Computed values

Calculations on cuspidine-type Gd4Ga2O9 with r2SCAN, with HSE06's ε∞ yield a highest vibration at Γ, with the longitudinal shift of 794 cm⁻¹.
Calculations on the magnesium molybdenum oxide Mg4Mo2O9 (C2/c, no. 15) with r2SCAN, with HSE06's ε∞ yield a highest vibration at Γ, with the longitudinal shift of 832 cm⁻¹.
With r2SCAN, with HSE06's ε∞, we obtain for the gadolinium bismuth oxide GdBiO3 (R-3, no. 148) a highest vibration at Γ, with the longitudinal shift of 611 cm⁻¹.
Calculations on Co3Ga4(PO4)6 (P-1, no. 2) with r2SCAN+U, with HSE06's ε∞ yield a highest vibration at Γ, with the longitudinal shift of 1272 cm⁻¹.